[HSE06 hybrid DFT] GaInZnO4 (R3m), Ce dopant on a Zn site, ordered model, charge +2 (remark: its small supercell probably lowers the symmetry): distance from Ce to O (the nearest O) = 2.09 Å, stretching force constant between Ce and O (the nearest O) = 10.2 eV/Å², distance from Ce to O (the 2nd nearest O) = 2.10 Å, stretching force constant between Ce and O (the 2nd nearest O) = 10.8 eV/Å², distance from Ce to O (the 3rd to 4th nearest O) = 2.12 Å, stretching force constant between Ce and O (the 3rd to 4th nearest O) = 10.1 eV/Å²